Simulation summary

At the PBEsol level, rock-salt HfC (Fm-3m) shows a volume of 12.2 Å³ per atom.